Computed values

[r2SCAN] Ca3 Fe4 Si4 (space group I4̄3m): total magnetic moment per atom = 0.00 μB per atom
[r²SCAN+rVV10] PtBi2Te (space group Pnma): free-carrier plasma frequency = 3.02 eV, rms Fermi velocity ⟨v_F²⟩^(1/2) = 5.98 ×10⁵ m/s, ρλ = 34.8 ×10⁻¹⁶ Ω m², lowest plasma frequency ωp = 2.72 eV, largest intraband plasma frequency = 3.41 eV, product of resistivity and electron mean free path along the most favourable axis = 28.3 ×10⁻¹⁶ Ω m²
[r²SCAN+rVV10] As2 Bi3 Te1 Y6 (space group C2/m): elastic stiffness constant C44 = 70.1 GPa, elastic stiffness constant C55 = 37.0 GPa, elastic stiffness constant C66 = 34.5 GPa, elastic stiffness constant C15 = 15.9 GPa, elastic stiffness constant C25 = -9.2 GPa, elastic stiffness constant C35 = -7.4 GPa
[r2SCAN] Nb8 Ru1 (space group I4/mmm): 400–700 nm absorption cross section per volume of a sphere in water in the small-particle limit = 11 μm²/μm³, 700–1350 nm absorption cross section per volume of a sphere in water in the small-particle limit = 3.7 μm²/μm³
[r²SCAN+rVV10 shifted to the HSE06 gap] Ca3ZnP (space group Pnma): refractive index extrapolated to infinite wavelength = 5.86, optical permittivity ε_opt = 34.3, n(589 nm) = 1.81, static electronic birefringence = 2.508, birefringence Δn at 589 nm = 1.222, energy at which direct absorption first reaches 1 per micrometre = 0.30 eV
[r2SCAN] Cu1 Sc1 Zr2 (space group I4/mmm): unscreened Drude ħω_p = 3.11 eV, lowest principal unscreened plasma frequency = 2.80 eV, energy of the lowest plasmon mode = 14.64 eV, plasmonic quality factor −ε1/ε2 at 633 nm = 0.35, solar absorptivity of the opaque material = 37 %, luminous transmittance of a 10 nm thick film = 26 %
[r2SCAN] Ga2 Mn1 Ti2 (space group P4/mbm): N_3d(EF) of Ti in states/(eV·Ti atom) = 1.27, N_3d(EF) of Mn in states/(eV·Mn atom) = 0.86, N_4s(EF) of Ga in states/(eV·Ga atom) = 0.018, N_4p(EF) of Ga in states/(eV·Ga atom) = 0.14
[r2SCAN] Cu2 Ga2 Hf1 Y1 (space group P6̄m2): density of states at the Fermi level with spin-orbit coupling = 0.44 per eV per atom